DFT results

We ran r²SCAN+rVV10 on the reaction O-H* + O-ZnEt* → (O)2Zn* + C2H6 (later ligand exchange; following O-H* + ZnEt2 → O-ZnEt* + C2H6; the grafted Zn is bonded to one O and one OH of the surface) on hydroxylated rutile SnO2(110) at terminal and bridging OH coverages of 4.7 and 4.7 per nm² (surface supercell of 1.29 nm²) (remark: sensitive to the slab's thickness) and found that its Bader net atomic charge on the reacting O atom, transition state is -1.27 e, its Bader net atomic charge on the reacting H atom, transition state is 0.46 e, its Bader net atomic charge on the reacting Zn atom, transition state is 1.26 e and its Bader net atomic charge on the reacting C atom, transition state is -0.37 e.